DFT results

1. Sr2ZrTiO6 in Amm2: PBE me* 0.69 m0
2. Sc2HfSiO7 in Cm: PBEsol me* 2.22 m0
3. KCaCO3F in P-6m2, -1% equibiaxial strain in (0001): r2SCAN me* 0.61 m0
4. WMoO4 in Cm: RPBE (remark: doubtful) me* 0.66 m0